| Formula | Space group | System | Functional | Surface energy [J m⁻²] |
|---|---|---|---|---|
| Cs<sub>3</sub>HTe<sub>2</sub> | #14 | (130) slab | r2SCAN+rVV10 | 0.25 |
| BaMg2O3 | Immm | (011) surface | r2SCAN | 1.02 |
| AgMg3O4 | Pm-3m | (100) surface | r2SCAN | 0.67 |
| Sr<sub>3</sub>Si<sub>2</sub>As<sub>4</sub> | #15 | (001) slab | r2SCAN+rVV10 | 0.58 |
| CaLaMnNbO<sub>6</sub> | #7 | (010) slab | r2SCAN | 1.04 |
| Mg<sub>2</sub>HgTe<sub>3</sub> | #9 | (33-1) slab | r2SCAN+rVV10 | 0.39 |
| FeCo<sub>6</sub> | #139 | (107) slab | r2SCAN | 2.52 |
| PdSi | #198 | (110) slab | r2SCAN | 0.53 |
| MgZr(BO<sub>3</sub>)<sub>2</sub> | #148 | (10-14) slab | r2SCAN | 1.04 |
| Ag<sub>4</sub>TeSe<sub>5</sub> | #1 | (1-10) slab | r2SCAN | 0.19 |
| Ti<sub>4</sub>Nb<sub>3</sub>Al<sub>9</sub> | #123 | (110) slab | r2SCAN | 1.82 |
| PbCuAsO4 | P-1 | (10-1) surface | r2SCAN+rVV10 | 0.50 |